Simulation summary

According to r2SCAN, a neutral H interstitial in hcp Re (space group P63/mmc) (48-atom cell) has a largest host-atom relaxation distance of 0.056 Å.